DFT results

ordered Si0.5Ge0.5O2 (Pnc2), vanadium substituting for Ge, 1-in-4 replacement
functional: PBE
unit-cell edge length a: 4.715 Å
unit-cell parameter b: 4.261 Å
unit-cell edge length c: 5.230 Å
doped-site bond distance d_avg, averaged over the 6 nearest neighbours: 1.925 Å
change in cell volume per atom: 0.721 %

Ti3CN2 (P-3m1), Zr substituting for Ti (next to 6 N), 1 in 12
functional: PET-MAD-S 1.6 (machine-learned potential)
substitution energy: 0.4 eV

O6Pb2TaY(010) slab (Amm2), 6.2 Å thick film
functional: PBE
IP: 5.5 eV

C2TlV(11-20) slab (R3m), 5.2 Å thick film
functional: PBE
surface energy γ: 1.2 J/m²

Co2FeNi4Pt (P-4m2), neutral Pt antisite on the Fe site, 32-atom host supercell, chemical potentials taken from the elemental phases
functional: PET-OMat-S (machine-learned potential)
energy of formation: 0.0 eV

HfMg (R-3m), neutral Hf vacancy, supercell size: 32 atoms
functional: r²SCAN
mean outward relaxation of the nearest neighbours around the defect: 0.011 Å
maximum host-atom displacement: 0.059 Å

ordered GaAs0.2Sb0.8 (Cm)
functional: PET-OMat-S (machine-learned potential)
B0: 46 GPa

CGe4Si3 (R3m), P substituting for Ge (site 2 of 4), 1-in-16 replacement
functional: PBEsol
unit-cell edge length a: 3.772 Å
unit-cell edge length c: 36.83 Å
doped-site bond distance d_avg, averaged over the 4 nearest neighbours: 2.324 Å
change in cell volume per atom: -0.822 %

Al9Ir2(001) slab (P21/c), 8.7 Å thick film
functional: PBE
mean distance to the closest neighbouring atom: 2.499 Å
slab thickness between the outermost nuclei: 8.201 Å
shortest interatomic distance: 2.455 Å

2H-Te2W (P63/mmc), Bi substituting for Te, 1-in-16 replacement
functional: r²SCAN+rVV10
remark: doubtful: it includes the strain energy of another functional's geometry
substitution energy: 1.7 eV

TiP-type AsZr(11-20) slab (P63/mmc), 7.6 Å thick film
functional: PBEsol
mean distance to the closest neighbouring atom: 2.612 Å
slab thickness between the outermost nuclei: 6.236 Å
shortest interatomic distance: 2.560 Å

ordered Ta0.5Nb0.5(010) slab (Cmmm), 9.3 Å thick film
functional: PBEsol
surface energy γ: 2.4 J/m²

HFeSe2 (Pnma), (100) surface, 11.9 Å film
functional: PBE
remark: doubtful
work function φ: 4.8 eV

Ge2SeSnTe2(11-20) slab (P3m1), 8.5 Å thick film
functional: HSE06
calculated minimum direct energy gap: 1.229 eV

RhCo4Ni2 (R3m), (11-20) surface, 3.8 Å film
functional: PBE
average DOS within approximately ±0.2 eV of the Fermi level: 1.438 states/eV per atom
degree of spin polarisation around EF: -66.64 %
largest single-site spin moment (m_max): 2.004 Bohr magnetons

InSbSeTe2 (R3m), 2D sheet, 1 layer thick
functional: r²SCAN+D3(BJ)
remark: doubtful
conduction band minimum below the vacuum level: 4.2 eV